According to DFT-HSE06, a neutral Ni vacancy in RuNi4 in I4/m (30-atom cell) has a near-Fermi-level density of states (DOS, window half-width ≈ 0.4 eV) of 0.733 states/eV per atom.